With r2SCAN meta-GGA, we obtain for neutral S on the Te site (STe) (site 3 of 4) in rhombohedral Cd6HgS3Te4 [R3m, #160] (42-atom simulation cell, with respect to the elemental phases) a formation energy of -0.47 eV.

With r2SCAN+D3(BJ), we obtain for neutral H in an interstitial position (H_{i}) in 2H-SnS2 [P-3m1, #164] (27-atom cell, S-rich growth conditions) a formation energy of 0.96 eV.

Calculations on a neutral missing Pt atom (VPt) (next to 6 La and 1 Ru) in rhombohedral La6RuPt2Pd [R3, #146] (30-atom simulation cell, with respect to the elemental phases) with HSE06 hybrid DFT (remark: doubtful: it includes the strain energy of another functional's geometry) yield a formation energy of 2.49 eV.

Calculations on a neutral missing Si atom (VSi) (site 1 of 5) in monoclinic Ge9Si5 [Cm, #8] (42-atom cell, Si-rich growth conditions) with GGA-PBEsol yield a formation energy of 2.51 eV.

Calculations on a neutral Sr-on-In antisite (6-fold site) in SrIn5 [F-43m] (24-atom cell, In-rich) with GGA-PBEsol (remark: doubtful) yield a formation energy of 0.91 eV.

With PET-OMat-S (machine-learned potential), we obtain for a neutral Li interstitial (Li_{i}) in tetragonal CsLiMnTe2 [I-4m2, #119] (45-atom simulation cell, with respect to the elemental phases) (remark: not the ground state) a formation energy of -0.14 eV.

Calculations on a neutral missing In atom (VIn) in rhombohedral MgSc2Au4In [R-3m, #166] (32-atom simulation cell, with respect to the elemental phases) with vdW-DF3-opt1 (remark: doubtful: it includes the strain energy of another functional's geometry) yield a formation energy of 1.80 eV.

With r2SCAN+rVV10, we obtain for a neutral Te interstitial (Te_{i}) in orthorhombic GeSb2Te4 [Pbam, #55] (28-atom simulation cell, with respect to the elemental phases) a formation energy of 0.54 eV.

With HSE06 hybrid DFT, we obtain for neutral Nb on the Na site (NbNa) (14-fold site) in orthorhombic Na3NbS2Se2 [Fmm2, #42] (32-atom simulation cell, with respect to the elemental phases) a formation energy of 2.78 eV.

With HSE06 hybrid DFT, we obtain for a neutral missing S atom (VS) (next to 6 Y) in tetragonal Y4ScS5 [I4/mmm, #139] (50-atom simulation cell, with respect to the elemental phases) (remark: doubtful: it includes the strain energy of another functional's geometry) a formation energy of 4.18 eV.

With GGA-PBEsol, we obtain for neutral Mo on the Ti site (MoTi) (next to 4 Mo, 1 Ni and 9 Ti) in tetragonal Ti4MoNi [P4/mmm, #123] (24-atom simulation cell, with respect to the elemental phases) a formation energy of -0.43 eV.

Calculations on a neutral missing Se atom (VSe) in orthorhombic ordered W0.25Mo0.75S1.5Se0.5 [Imm2, #44] (24-atom simulation cell, with respect to the elemental phases) with DFT-LDA (remark: doubtful: it includes the strain energy of another functional's geometry) yield a formation energy of 3.15 eV.

With r2SCAN+D3(BJ)-ATM, we obtain for a neutral missing O atom (VO) (site 4 of 8) in monoclinic Mg3Ga2GeO8 [Cm, #8] (28-atom simulation cell, with respect to the elemental phases) a formation energy of 6.11 eV.

Calculations on neutral Ti on the Al site (TiAl) (next to 8 Al, 1 Ti and 3 W) in monoclinic TiWAl6 [C2/m, #12] (24-atom simulation cell, with respect to the elemental phases) with rev-vdW-DF2 (remark: doubtful: it includes the strain energy of another functional's geometry) yield a formation energy of 0.84 eV.

With r2SCAN meta-GGA, we obtain for a neutral missing Nb atom (VNb) (site 3 of 5) in monoclinic TaNb5As2P4 [Cm, #8] (36-atom simulation cell, with respect to the elemental phases) a formation energy of 4.77 eV.

With PET-OMAD-S (machine-learned potential), we obtain for a neutral missing Ru atom (VRu) (next to 6 La and 3 Mg) in trigonal MgLaRu [P31m, #157] (27-atom simulation cell, with respect to the elemental phases) a formation energy of -0.09 eV.

With HSE06 hybrid DFT, we obtain for neutral Ti on the Zn site (TiZn) (next to 1 Ti, 6 Zn and 7 Zr) in orthorhombic Zr5TiZn6 [Cmmm, #65] (36-atom simulation cell, with respect to the elemental phases) (remark: doubtful: it includes the strain energy of another functional's geometry) a formation energy of 1.37 eV.

With r2SCAN meta-GGA, we obtain for neutral O in an interstitial position (O_{i}) in face-centered cubic Al (27-atom simulation cell, with respect to the elemental phases) (remark: doubtful) a formation energy of -3.69 eV.

Calculations on a neutral Br vacancy in CsBeBr3 [R3m] (35-atom cell, from the pure elements) with HSE06 hybrid DFT (remark: doubtful: it includes the strain energy of another functional's geometry) yield a formation energy of 3.68 eV.

Calculations on neutral Mg on the Zn site (MgZn) (site 1 of 4) in rhombohedral Mg2CdZn4O7 [R3m, #160] (42-atom simulation cell, with respect to the elemental phases) with r2SCAN+D3(BJ)-ATM yield a formation energy of -2.53 eV.

Calculations on a neutral missing K atom (VK) in trigonal ordered Rb0.5K0.5PbAs [P3m1, #156] (24-atom simulation cell, with respect to the elemental phases) with MS1 yield a formation energy of 1.82 eV.

Calculations on a neutral O interstitial (O_{i}) in trigonal CsTiO6I [P312, #149] (27-atom simulation cell, with respect to the elemental phases) with r2SCAN+D3(BJ) yield a formation energy of 0.88 eV.

Calculations on a neutral Au interstitial in rock-salt InAs [Fm-3m] (32-atom cell, As-rich) with MS1 (remark: doubtful: it includes the strain energy of another functional's geometry) yield a formation energy of -0.16 eV.

Calculations on neutral Ag on the In site (AgIn) (next to 7 Au and 1 In) in monoclinic Au6AgIn3 [P2_1/m, #11] (40-atom simulation cell, with respect to the elemental phases) with SevenNet-0 (machine-learned potential) yield a formation energy of 0.60 eV.